[HSE06] LaAuCuGa2 in #129, (110) slab, film 4.3 angstroms in thickness: vacuum work function = 3.9 eV
[PBEsol] IrRhNi2Al4, slab model of the (11-20) surface, slab thickness ca. 8 Å, Miller indices {110} in the underlying cubic lattice, Ga substitution at the outermost Al positions: vacuum work function = 4.9 eV
[r²SCAN] MoPd2 in #63, (110) slab, film 8.3 angstroms in thickness: vacuum work function = 4.1 eV
[r2SCAN+rVV10] Ru2Co3 in C2/m, (100) surface, 7.2 Å film: vacuum work function = 4.7 eV
[PBEsol] TiW8 in #139, (110) slab, film 13.4 angstroms in thickness: vacuum work function = 4.9 eV
[HISS] Ti2CoGa3 in #194, (10-10) slab, film 4.3 angstroms in thickness (remark: doubtful): vacuum work function = 4.0 eV
[r2SCAN+D3(BJ)] ZrCu2Zn in #225, (110) slab, film 4.3 angstroms in thickness: vacuum work function = 4.2 eV
[WC] MnAu2Ga in #225, (110) slab, film 6.7 angstroms in thickness: vacuum work function = 4.7 eV
[PBEsol] Co3Ni in Pmmn, (100) surface, 4.0 Å film: vacuum work function = 5.1 eV
[r2SCAN+SOC] AuBi in #225, (110) slab, film 14.4 angstroms in thickness: vacuum work function = 4.4 eV
[r2SCAN+D3(BJ)] Sr2RhGa in #160, (11-20) slab, film 4.3 angstroms in thickness: vacuum work function = 2.5 eV
[PBEsol] Ta2RuNiSn2 in #122, (110) slab, film 6.4 angstroms in thickness: vacuum work function = 4.6 eV
[r²SCAN] Ta4W in #87, (100) slab, film 3.6 angstroms in thickness: vacuum work function = 4.1 eV
[rev-vdW-DF2] Hf4ZrSTe9, neutral vacant tellurium site (site 4 of 9) in a sheet, 30-atom simulation cell: vacuum work function = 4.7 eV
[HSE06] Ba5ZnIn2 in Pbam, (010) surface, 7.1 Å film: vacuum work function = 2.2 eV
[r2SCAN+SOC] Nb5Mo4Al in #123, (110) slab, film 6.9 angstroms in thickness: vacuum work function = 4.7 eV
[r2SCAN+D3(BJ)-ATM] Ba2AuCu in Amm2, (010) surface, 9.1 Å film: vacuum work function = 2.7 eV
[PBEsol] ScFeC2 in P4/nmm, (100) surface, 6.6 Å film: vacuum work function = 4.0 eV
[r²SCAN] L12 NbRu3 in #221, (311) slab, film 3.5 angstroms in thickness: vacuum work function = 4.2 eV
[HSE06] BaMgAu in #129, (101) slab, film 15.9 angstroms in thickness: vacuum work function = 3.2 eV
[r²SCAN] HfIn2 in I41/amd, (001) surface, 6.7 Å film: vacuum work function = 4.0 eV
[r²SCAN] CaCoGa4 in #51, (001) slab, film 6.8 angstroms in thickness: vacuum work function = 3.2 eV
[vdW-DF3-opt2] Zr3FeAl3Si2 in #189, (10-10) slab, film 22.8 angstroms in thickness: vacuum work function = 3.9 eV
[PBEsol] LaYSeS in R3m, (11-20) surface, 4.0 Å film: vacuum work function = 2.7 eV